When rhombohedral lanthanum gallate (R-3c) (biaxially strained by +2.4% in the (0001) plane) is calculated with r²SCAN, the (0001) out-of-plane strain is -1.441 %. We ran HSE on VFeO3 (R3c) and found that its largest single-site spin moment (m_max) is 4.145 μ_B and its ΔE_mix vs. R-3c Fe2O3 and R-3c V2O3 is -176.5 meV atom⁻¹. We ran r²SCAN on HfMoSi (P-62m) (in the TaMoSi lattice) and found that its calculated VBM–CBM gap is 0.00 eV. When Sr2RuGa (R3m) (+1.5% (0001) biaxial strain, out-of-plane dimension fixed) is calculated with WC+SOC, the D(E) averaged from about 0.2 eV below to about 0.2 eV above EF is 0.834 states/eV per atom and the mean Fermi velocity ⟨vF⟩ is 3.498 10⁵ m/s.